Calculated properties

| crystal | space group | system | method | remark | result |
|---|---|---|---|---|---|
| reaction Ni(tmeda)Cl* + AlH3Cl* → NiH(tmeda)Cl* + AlH2Cl* on Al-terminated Ni2Al3(10-11) | - | tmeda: tetramethylethylenediamine | optB88-vdW//rev-vdW-DF2 | this method puts whole depositions too far uphill | surface reaction energy ΔE, each adsorbate in its own cell -0.11 eV |
| parallel bilayer of GeI2 midway between AbC AbC and AbC BcA stacking | - | anion positions in capital letters, lowest atomic plane first | rev-vdW-DF2 in Quantum ESPRESSO on VASP's geometries | not checked against measurements; sensitive to the choice of valence shells | stacking energy relative to AbC AbC 18.60 meV per unit cell |
| rutile GeO2 | P42/mnm | N on O's site next to Si on Ge's site, charge 0, spin 1/2, about C2v symmetry, nucleus: Si with 5 O at 1.80 to 1.81 Å and 1 N at 1.89 Å, part of the defect, 1.89 Å from the atom with the most spin | r²SCAN on HSE06 geometries | - | site spin magnetisation (Voronoi-cell integration) -0.010 electrons |
| single interstitial Ir atom in a-AlN | - | averaged over the lowest-energy site in each cell | DD-PBE0 on r²SCAN geometries | not checked against measurements; a learned potential made the glass | (0/+1) thermodynamic transition level above the valence band edge 1.74 eV; (−1/0) thermodynamic transition level above the valence band edge 2.28 eV |
| bimolecular gas-phase exchange ZrH$_3$Cl + BH$_3$ → ZrH$_4$ + BH$_2$Cl | - | - | PW6B95-D3(BJ)//ωB97X-D3(BJ) | not checked against measurements | ΔH$_r$(T = 298 K) 123.8 kJ mol⁻¹ |
| SiH$_3$Cl* dissociating into SiH$_3$* and Cl* on Ru/Si-terminated RuSi (CsCl type) (110) precovered with 6.2 CO per square nanometre | - | surface cell area 0.97 nm² | harmonic transition-state theory on rev-vdW-DF2 | this method missed its lab check on clean surfaces' barriers | log10 of the reactive uptake coefficient at 300 °C, excluding site blocking by the layer -2.4 |
| AlCl2 adsorbate on Rh(100) | - | - | r²SCAN+rVV10//rev-vdW-DF2 | the same calculation in rev-vdW-DF2 missed its lab check; some starts fell apart, so it may be short-lived | formation energy with Al(s), HCl(g) and H$_2$(g) as reference states -4.66 eV |
| single F atom inserted into amorphous Ta$_4$N | - | one cell, maximum saddle on the easiest long-range path, surrounding Ta at 2.15, 2.17, 2.23, 2.30 Å, zero-point energy excluded | PBEsol on rescaled r²SCAN geometries | not checked against measurements; a most stable site has a host atom moved to another place, and a lower one may have been missed; for H in metallic glasses such barriers are mostly above the measured ones; a learned potential made the glass | diffusivity activation energy (E$_a$) 1.59 eV |
| gaseous RuF2(CO)2 | - | name: dicarbonyldifluororuthenium | G0W0@ωB97X-D3(BJ)//ωB97X-D3(BJ) | not checked against measurements; a ground state's spin is unsure | binding energy of occupied level 7, counted from the highest, with levels of like energy grouped 15.0 eV; binding energy of occupied level 8, counted from the highest, with levels of like energy grouped 17.0 eV; binding energy of occupied level 9, counted from the highest, with levels of like energy grouped 17.2 eV; binding energy of occupied level 10, counted from the highest, with levels of like energy grouped 17.6 eV; binding energy of occupied level 11, counted from the highest, with levels of like energy grouped 17.8 eV; binding energy of occupied level 12, counted from the highest, with levels of like energy grouped 20.3 eV |
| bare (0001) surface of α-Al$_2$O$_3$ | - | C atom (in C11H10Co2O5; bonded to 2 C and 2 Co) of the adsorbed product of the step CCTBA → CO* + C11H10Co2O5* (CCTBA dissociates at its Co-C bond), coverage 0.73 × 10¹⁴ cm⁻² | PBEsol ΔSCF on r²SCAN+rVV10 geometries | its lab check passed, but had no case like this; the product may have lower forms | binding energy E$_b$ of the carbon 1s level with respect to the vacuum level of the surface without adsorbates (calibrated to one measured line) 289.87 eV |
| amorphous indium gallium zinc oxide with an atomic ratio of In:Ga:Zn = 3:2:1 | - | O atom (bonded to 3 In and 1 Ga; 2.51 Å from the defect) at an O vacancy holding one H (charge +1; as H on metal; the missing O was bonded to 2 In, 1 Ga and 1 Zn; nearest metals Ga at 1.8 Å, Zn at 2.1 Å, In at 2.2 Å, In at 2.5 Å and In at 3.4 Å) | HSE06 on r²SCAN geometries | such values missed their lab check; a learned potential made the glass | ¹⁷O QCC (C_Q) 2.85 MHz |
| H diffusion along the coherent interface of Rh(111) with Ru(0001) | - | matched at 1:1 surface cells, rotated by 0°, Ru strained by -0.6% and -0.6% | r2SCAN | this method missed its lab check; an idealized interface | energy of the segregated solute minus that at its most stable site in bulk Rh -0.04 eV |
| Pd2Si | P-62m | dissolved Au, rich limits set by the pure elements or spontaneous vacancies, ignoring other compounds | RPBE on r²SCAN geometries | the same calculation in r2SCAN missed its lab check | activation energy for Pd-vacancy-mediated diffusion at equilibrium under Pd-rich conditions, referenced to the most stable site 3.52 eV; activation energy for Pd-vacancy-mediated diffusion at equilibrium under Si-rich conditions, referenced to the most stable site 1.36 eV |
| (CH3)2NNH2 on CO-precovered Ru(0001) (9.8 CO/nm²) | - | periodic surface cell of 1.02 square nanometres | r²SCAN+rVV10//rev-vdW-DF2 | the same calculation in rev-vdW-DF2 missed its lab check on clean surfaces; the layer rearranges into a higher form than its reference, and a lower one may exist | adsorption energy E$_{ads}$ (negative = bound) -1.77 eV; weakening of adsorption relative to the clean surface (positive if weaker) 0.30 eV |
| clean (111) surface of copper | - | band of the antisymmetric deformation of CH3 bonded to Si (mixed with the antisymmetric deformation of CH3 bonded to N; umbrella of CH3 bonded to N; 7 modes per cell) at the reacting site after the step SiMe3(NMe2) → SiMe3* + NMe2*, cell area 0.9 nm² | r²SCAN+rVV10 | such values missed their lab check in r2SCAN+rVV10; the product may have lower forms | mean harmonic wavenumber weighted by IR intensity 1431 cm⁻¹; harmonic wavenumber after deuteration (H → D) 1033 cm⁻¹ |
| α-cristobalite SiO$_2$(101) with a single-silanol density of 4.9 nm⁻² | - | band of the O-H stretch of weakly hydrogen-bonded OH bonded to Si (the higher in wavenumber of 2 such; 3 modes per cell) at the reacting site before the step O-H* + HfBr4 → O-HfBr3* + HBr, cell area 1.6 nm² | r²SCAN+rVV10 | - | mean bond distance of the stretching bonds 0.964 angstrom; longitudinal Cartesian force constant between the bonded atoms 48.9 eV/Å²; d(H···O) 2.55 angstrom |
| β-Si3N4(0001) with 6.0 OH and 6.0 NH per nm² | - | one impact of a neutral 25 eV Ar atom, incident along the normal, aimed at a point 0.1 Å from the highest Si atom, on a line that passes 0.96 Å from O 1.2 Å above the top and 1.84 Å from H 1.1 Å above the top, slab at 0 K | r²SCAN molecular dynamics | the total energy wasn't well conserved; one trajectory, not a mean | energy of the most energetic Si recoil in the target 2.24 eV; energy of the most energetic N recoil in the target 1.23 eV; energy of the most energetic H recoil in the target 1.41 eV; energy of the most energetic O recoil in the target 7.26 eV |
| amorphous In-Ga-Zn oxide (In:Ga:Zn = 2:1:1) | - | O atom (neighbours Ga at 1.91 Å (which has 4 O), Zn at 1.96 Å (4 O), In at 2.24 Å (6 O), In at 2.33 Å (6 O); 2.3 Å from the defect) at an O vacancy (charge +2; the missing O was bonded to 1 In and 2 Ga; nearest metals In at 2.0 Å, Ga at 2.6 Å, Ga at 2.7 Å, Zn at 3.1 Å and Zn at 3.3 Å), 1 eV broadening, energy scale calibrated to ZnO's measured peak | LAK with a full core hole on r²SCAN geometries | not checked against measurements; a learned potential made the glass | σ$_{peak}$ (O K-edge absorption, 1st of 4 peaks) 0.80 Mb; oxygen K-edge photoabsorption cross section at peak 2 of 4 0.69 Mb; O K-edge NEXAFS cross section at the 3rd of 4 maxima 0.58 Mb; O K-edge NEXAFS peak height (absolute cross section, 4th of 4 peaks) 0.39 Mb |
| oxygen vacancy near the a-SiO$_2$/β-Ga$_2$O$_3$(010) interface | - | 0.8 Å into the β-Ga2O3 from interface 1, at a site bonded to 2 Ga + 1 Si, Fermi level at the VBM of β-Ga2O3, against O2 molecules | r2SCAN | one site in one model; not checked against measurements | E$_f$ (q = +1) 3.36 eV; E$_f$ (q = 0) 5.28 eV |
| MgZnO$_2$ (Pmc21) with 3.12% of the O sites occupied by Cl (1.3×10²¹ cm⁻³) | - | ordered alloy, periodic array of neutral dopants, site beside 2 Mg and 2 Zn, at the undoped r2SCAN lattice, site symmetry m, no spin-orbit coupling | r2SCAN | the same calculation in HSE06 missed its lab check; another form is close in energy, and other methods may prefer it | calculated bandgap shift of the undoped host with the same number of added electrons and a uniform compensating background -0.030 eV; increase in the absorption threshold energy on adding the same number of electrons to the undoped host in jellium 1.085 eV; optical effective mass for the same electron doping modelled by a uniform neutralising background instead of dopants 0.505 m₀; bare plasma frequency ω$_p$ of the dopant-free host with equally many electrons in jellium 1.90 eV |
| C | Fd-3m | Be on C's site next to a vacancy of C, in its lowest form at each charge | HSEsol | - | (−1/0) thermodynamic transition level above the valence band edge 2.01 eV; d(E$_T$ − E$_V$)/dp, 0/-1 level 4 meV/GPa; pressure coefficient of E$_C$ − ε(0/-1) 2 meV/GPa |
| monoclinic ZrO$_2$ | P2$_1$/c | H–Al complex (H$_{i}$–Al$_{Zr}$), charge -1, spin 1/2, about C1 symmetry, nucleus: Zr with 7 O at 2.03 to 2.31 Å, 3.92 Å from the atom with the most spin | HSE06 | not checked against measurements; this charge is never the stable one | ⁹¹Zr quadrupole coupling constant C$_Q$ -31.8 MHz; asymmetry parameter η 0.37 |
| interstitial H near the interface of HfO2 on In-terminated InAs(001) | - | 1.3 Å into the InAs from interface 1, the upper cation-terminated (001) face of InAs against HfO2, bonded to 1 O at charge +1, bonded to 1 O at charge -1 | HSE06 | one site in one model; one charge is only metastable; its depth differs with its charge; this method missed its lab check; includes rebonding | E$_T$,vert(0→+1) − E$_V$(InAs) 0.42 eV; reorganisation energy released in charge state +1 after vertical charge transition from 0 2.10 eV; ΔQ = (Σ m$_i$ ΔR_i²)^½ between charge states +1 and 0 14.0 amu^½ Å |
| reaction Ti(N(CH3)2)2Cl2* → Ti(N(CH3)2)2Cl* + Cl* on Si-terminated C54-TiSi2(111) precovered with 13.9 H per nm² | - | surface cell area 1.36 nm² | harmonic transition-state theory on rev-vdW-DF2 | this method missed its lab check on clean surfaces' barriers; the surface itself rearranges; may include a further rebuilding of the surface; any barrier to entering the layer is left out; may be too fast, as any rise to the separated fragments isn't counted | log10 of the reactive uptake coefficient at 300 °C, excluding site blocking by the layer -9.1 |
| aqueous conversion of [Ce(C4H2O4)(H2O)8]⁺ (capped square antiprismatic, doublet, ligand bound by 1 carboxyl O) to [Ce(C4H2O4)(H2O)7]⁺ (dodecahedral, doublet, ligand bound by 1 carboxyl O) | - | balanced by liquid water; ligand, in any protonation state: maleate | r²SCAN-D4/SMD//B3LYP-D4 with no outer waters | not checked against measurements; Ce's f orbital was held fixed, which can move it by several kJ/mol | Gibbs energy change under standard-state conditions at 25 °C -5.0 kJ mol⁻¹ |
| Si$_2$H$_6$* → SiH$_3$SiH$_2$* + H* step on Ni/Si-terminated NiSi(111) carrying 0.6 preadsorbed 1,4-diisopropyl-1,4-diazabutadiene (iPr-dad) ligands per nm² | - | 1.54 nm² cell, iPr-dad: 1,4-diisopropyl-1,4-diazabutadiene | r²SCAN+rVV10//rev-vdW-DF2 | not checked against measurements; an adsorbed state may be short-lived | surface reaction energy ΔE, each adsorbate in its own cell -1.39 eV |
| the reaction SiHCl3* → SiHCl2* + Cl* on Si-terminated PtSi(011) (axes b < a < c) precovered with 15.8 Si per nm² | - | 1.58 nm² cell | RPBE//rev-vdW-DF2 | the search may have missed a lower arrangement of the layer; the saddle is mainly another motion than the bond's breaking; the clean surface's value is doubtful; it binds differently on the clean surface | change in transition-state energy from the clean surface, with both energies relative to the gas 0.10 eV |
| Ge(100)-p(2×2) (clean, buckled dimers) | - | surface Ge atom (bonded to 3 Ge, and to C of the adsorbate; 0.6 Å below the adsorbate-free surface's top heavy atom) beside intact adsorbed pyrrole, coverage 0.78 × 10¹⁴ cm⁻² | r²SCAN on r²SCAN+rVV10 geometries | - | Bader effective charge of germanium in the ground state 0.18 e; Ge Bader charge (core-hole state, incl. hole charge) -0.06 e |
| a-Ga-Zn-O (cation ratio Ga:Zn = 5:1) | - | O atom (bonded to 2 Ga and 1 Zn at 1.83 to 1.97 Å) (the lower in coupling of 2 such), quenched sample no. 7, free of defects | LAK on r²SCAN geometries | such values missed their lab check; a learned potential made the glass | ¹⁷O QCC (C_Q) 5.07 MHz |
| bare Au(111) | - | ordered monolayer of the amine C6H7N (R-NH2 → RNH2*, R = phenyl), 4.58 molecules per nm², 2 per cell | r²SCAN+rVV10 on rev-vdW-DF2 geometries | not checked against measurements; without the herringbone reconstruction | substrate work function before coating 5.29 eV |
| Sr,W:HfO$_2$, orthorhombic Pbcn, 3.12% Sr + 3.12% W on cation sites | - | stress-free, Hf$_{30}$SrWO$_{64}$ SQS supercell, one configuration | r²SCAN+rVV10 | not checked against measurements | energy relative to the polar orthorhombic Pca2_1 phase 47.0 meV per formula unit |
| gaseous GaH2(NHtBu) | - | name: (tert-butylamido)dihydridogallium | binary-encounter-Bethe (BEB) theory on G0W0 levels//ωB97X-D3(BJ) | not checked against measurements | total electron impact ionisation cross-section at 10 eV 0.158 Å²; total electron impact ionisation cross-section at 12 eV 0.642 Å²; total electron impact ionisation cross-section at 15 eV 2.48 Å²; total electron impact ionisation cross-section at 20 eV 6.61 Å²; total electron impact ionisation cross-section at 30 eV 12.4 Å²; total electron impact ionisation cross-section at 50 eV 17.1 Å² |